Computed values

- Mo₂CrRuN₄ [P3m1, No. 156], P3m1 site ordering, fraction of unlike pairs = 4%: DFT-r2SCAN cell volume per atom 10 Å³ per atom
- MgPb₃S₂SeTe [I4mm, No. 107]: DFT-PBEsol cell volume per atom 27 Å³ per atom
- La₂Fe₂CSi₂ [C2/m, No. 12]: DFT-PBEsol cell volume per atom 17 Å³ per atom
- Zn₂Pb₂SSe₃ [P3m1, No. 156]: MACE-MPA-0 (machine-learned potential) cell volume per atom 30 Å³ per atom
- MgHg₂ZnTe₄ [P4̄m2, No. 115]: DFT-HSE06 cell volume per atom 33 Å³ per atom
- HfTi₃Ge₂ [P3̄m1, No. 164]: DFT-r2SCAN cell volume per atom 17 Å³ per atom
- Ni₁₂AlP₃ [P4/mmm, No. 123], pressurized to 6 GPa: DFT-HSE06 cell volume per atom 10 Å³ per atom
- Ti₃Mo₄ [I4/mmm, No. 139], pressurized to 5 GPa: PET-OMat-S (machine-learned potential) cell volume per atom 16 Å³ per atom
- SnWSSe₃ [Pm, No. 6]: r2SCAN+rVV10 cell volume per atom 24 Å³ per atom
- W₄Nb₅ [P3̄m1, No. 164]: DFT-HSE06 cell volume per atom 17 Å³ per atom
- C12H8N2Se4 [P-1]: r2SCAN+D3(BJ) cell volume per atom 12 Å³ per atom
- Ni2In5 [C2/m]: DFT-PBEsol cell volume per atom 20 Å³ per atom